Simulation summary

rVV10 gives a (001) film of Pd2AuCu2 (about 9 Å thick ({110} on the underlying tetragonal axes), with Pt for the outermost Pd) a near-Fermi-level density of states (DOS, window half-width ≈ 0.2 eV) of 0.740 states/eV per atom.

HSE06 gives the (10-10) surface of Pt2PdSn6 (P-3m1) (7.9 Å film) (remark: doubtful) a near-Fermi-level density of states (DOS, window half-width ≈ 0.2 eV) of 0.460 states/eV per atom.

HSE03+SOC gives the Ag3 F2 Se1 (010) surface (Immm, No. 71) (7.7 Å film) a near-Fermi-level density of states (DOS, window half-width ≈ 0.2 eV) of 0.194 states/eV per atom.

PBEsol gives the Co1 Ti2 (100) surface (I4/mcm, No. 140) (11.6 Å film) a near-Fermi-level density of states (DOS, window half-width ≈ 0.2 eV) of 1.418 states/eV per atom.

HSE06 gives the Hf1 P2 Sb2 Zr3 (11-20) surface (P3m1, No. 156) (3.8 Å film) a near-Fermi-level density of states (DOS, window half-width ≈ 0.2 eV) of 0.364 states/eV per atom.

WC gives ordered Sn$_{0.25}$Ge$_{0.75}$ (P2/m, No. 10) a near-Fermi-level density of states (DOS, window half-width ≈ 0.2 eV) of 0.071 states/eV per atom.

HSE06 gives ordered W$_{0.75}$Mo$_{0.25}$C (Imm2, No. 44) a near-Fermi-level density of states (DOS, window half-width ≈ 0.2 eV) of 0.116 states/eV per atom.

WC gives the Ag1 Se4 Te1 (110) surface (P2/c, No. 13) (11.9 Å film) a near-Fermi-level density of states (DOS, window half-width ≈ 0.2 eV) of 0.425 states/eV per atom.

r²SCAN+D3(BJ)-ATM gives the (100) surface of TiVAl2 (I4/mmm) (11.6 Å film) a near-Fermi-level density of states (DOS, window half-width ≈ 0.2 eV) of 0.640 states/eV per atom.

r²SCAN+rVV10 predicts that the In1 Sn1 Zn1 (110) surface (F-43m, No. 216) (18.6 Å film) has a near-Fermi-level density of states (DOS, window half-width ≈ 0.2 eV) of 0.434 states/eV per atom.

r²SCAN gives the Ge2 Pd2 Th1 (100) surface (I4/mmm, No. 139) (4.3 Å film) a near-Fermi-level density of states (DOS, window half-width ≈ 0.2 eV) of 0.597 states/eV per atom.

r²SCAN predicts that In5 La4 Y1 (P4/mmm, No. 123) has a near-Fermi-level density of states (DOS, window half-width ≈ 0.2 eV) of 0.497 states/eV per atom.

PBEsol predicts that Co1 Fe3 Ni1 (P4mm, No. 99) has a near-Fermi-level density of states (DOS, window half-width ≈ 0.2 eV) of 1.185 states/eV per atom, a DOS spin polarization near E$_{F}$ of 5.37 %, a Voigt–Reuss–Hill shear modulus of 65.87 GPa, an isotropic Young's modulus in the Voigt–Reuss–Hill (VRH) scheme of 165.0 GPa, a single-crystal elastic constant C11 of 294.7 GPa and a single-crystal elastic constant C12 of -21.52 GPa.

r²SCAN predicts that the Cu2 Mg2 Sn2 Sr1 (10-11) surface (R-3m, No. 166) (11.5 Å film) has a near-Fermi-level density of states (DOS, window half-width ≈ 0.2 eV) of 0.331 states/eV per atom.

BEEF-vdW predicts that Co1 Ir2 Zn1 (P4mm, No. 99) has a near-Fermi-level density of states (DOS, window half-width ≈ 0.2 eV) of 0.874 states/eV per atom, a ⟨v$_{F}$⟩ of 3.260 10⁵ m/s, a DOS spin polarization near E$_{F}$ of -4.21 % and a maximum site-projected spin moment of 1.163 μB.

PBEsol gives Nb1 Sc2 Si2 (P4/mbm, No. 127) a near-Fermi-level density of states (DOS, window half-width ≈ 0.2 eV) of 0.760 states/eV per atom, a Voigt–Reuss–Hill shear modulus of 88.32 GPa, an isotropic Young's modulus in the Voigt–Reuss–Hill (VRH) scheme of 214.0 GPa, a single-crystal elastic constant C11 of 275.3 GPa, a single-crystal elastic constant C12 of 64.21 GPa and a single-crystal elastic constant C13 of 76.86 GPa.